[RPBE//r²SCAN+rVV10] silicon (100) surface, initially bare with p(2×2) buckled dimers, after adsorption of 1.7 × 10¹⁴ HBr molecules/cm², removal of one surface atom as SiBr2(g), A = 1.18 nm² per surface cell (remark: not checked against measurements; an upper bound): removal energy of the most easily removed site found, with surface species providing any ligands = 4.55 eV